DFT results

| Formula | Space group | System | Functional | Remark | Result |
|---|---|---|---|---|---|
| CrB-type zirconium monosilicide | - | +2% equibiaxial strain in (010) | DFT (PBEsol) | without LO-TO splitting | maximum zone-center phonon frequency (no LO-TO splitting) 375 cm⁻¹ |
| Hf₂SSe₂Te | P3m1 | - | r2SCAN+D3(BJ) | - | lattice parameter a 3.768 Å; c 12.59 Å; theoretical density 7.234 g/cm³; average nearest-neighbor distance 2.660 Å; shortest bond length from Se to its first coordination sphere 2.645 Å; largest Se–ligand distance in the first coordination shell 2.686 Å |
| CdCs₂La₂Te₆Zn | Amm2 | - | PET-OMat-S+D3(BJ) (machine-learned potential) | - | cell volume per atom 38.2 Å^3/atom |
| AsMnOSc | P4/nmm | - | optB88-vdW | - | net spin moment 0.40 Bohr magnetons per atom |